First-principles data

CaF2 (Pnma), Ba substituting for Ca, 1 in 8
functional: HSE
remark: doubtful: it includes the strain energy of another functional's geometry
substitutional energy: 0.6 eV